When a monoclinic TiIrSi2(010) slab (P21/m, monoclinic) (d_slab = 8.0 Å) is calculated with r2SCAN, the mean density of states in a window of roughly ±0.2 eV centred on EF is 0.579 states/eV per atom. We ran PBE on the (001) surface of W2Mo (I4/mmm) (4.7 Å film) and found that its mean density of states in a window of roughly ±0.2 eV centred on EF is 2.016 states/eV per atom. When the (110) surface of CoNiAl2 (Pmm2) (8.7 Å film) is calculated with PBEsol, the mean density of states in a window of roughly ±0.2 eV centred on EF is 0.876 states/eV per atom. When a monoclinic Fe4Co(001) slab (C2/m, monoclinic) (d_slab = 10.3 Å) is calculated with RPBE (remark: doubtful), the mean density of states in a window of roughly ±0.2 eV centred on EF is 2.131 states/eV per atom. We ran PW91 on a two-dimensional (2D) nanosheet of trigonal Pt2Se3Te (P3m1, trigonal) (2L) and found that its mean density of states in a window of roughly ±0.2 eV centred on EF is 0.266 states/eV per atom. We ran PBEsol on a thin (010)-oriented layer of CoMnP2 (slab thickness of about 10 Å, surface indexed in the ordered cell) (remark: doubtful: a missing or small moment may come from starting with too little spin, or none) and found that its mean density of states in a window of roughly ±0.2 eV centred on EF is 0.853 states/eV per atom. When a cubic ScN(001) slab (d_slab = 13.4 Å) is calculated with PW91, the mean density of states in a window of roughly ±0.2 eV centred on EF is 0.015 states/eV per atom. When a two-dimensional (2D) nanosheet of trigonal HfSeTe (P3m1, trigonal) (4L) is calculated with vdW-DF-cx, the mean density of states in a window of roughly ±0.2 eV centred on EF is 0.197 states/eV per atom. We ran PBE on monoclinic CoNiGeSi (P21/m, monoclinic) and found that its mean density of states in a window of roughly ±0.2 eV centred on EF is 0.379 states/eV per atom. We ran vdW-DF-cx on PtPdGeSi (Pmc21) and found that its mean density of states in a window of roughly ±0.2 eV centred on EF is 0.258 states/eV per atom. We ran PBE on B20 RhSn (remark: doubtful) and found that its mean density of states in a window of roughly ±0.2 eV centred on EF is 0.243 states/eV per atom. We ran PBEsol on the (10-10) surface of C14 Laves phase CaLi2 (P63/mmc) (10.6 Å film) and found that its mean density of states in a window of roughly ±0.2 eV centred on EF is 0.768 states/eV per atom. When 1T-TiTe2 is calculated with PBE+D3(BJ), the mean density of states in a window of roughly ±0.2 eV centred on EF is 0.474 states/eV per atom and the average Fermi velocity is 4.568 10⁵ m/s. When a (010) film of Sc2Pt3Si2 (about 13 Å thick) is calculated with LDA, the mean density of states in a window of roughly ±0.2 eV centred on EF is 0.420 states/eV per atom. We ran PBE on a rhombohedral VSiC2(11-20) slab (R3m, rhombohedral) (d_slab = 6.2 Å) and found that its mean density of states in a window of roughly ±0.2 eV centred on EF is 0.310 states/eV per atom. We ran PBEsol on a monoclinic Pd5Cu2(100) slab (C2/m, monoclinic) (d_slab = 16.4 Å) and found that its mean density of states in a window of roughly ±0.2 eV centred on EF is 1.296 states/eV per atom.